Simulation summary

cubic Pd$_{3}$Sn(111) on a hexagonal WSe$_{2}$(0001) substrate by r2SCAN+rVV10 (remark: this method failed a lab check: work of separation) -> work of separation 0.789 J/m²
rhombohedral TlBiS$_{2}$(10$\bar{1}$1) on a tetragonal SnO$_{2}$(100) substrate by r2SCAN+rVV10 -> work of separation 0.550 J/m², shortest distance across 2.60 Å, interface dipole -1.75 eV
hexagonal ScB$_{2}$(10$\bar{1}$1) on a hexagonal TaB$_{2}$(10$\bar{1}$1) substrate by r2SCAN+rVV10 -> work of separation 5.67 J/m², shortest distance across 1.76 Å, contact potential -0.699 eV
orthorhombic NiB(010) on a hexagonal MoN(10$\bar{1}$0) substrate by r2SCAN+rVV10 -> work of separation 3.06 J/m², shortest distance across 1.88 Å, contact potential 0.791 eV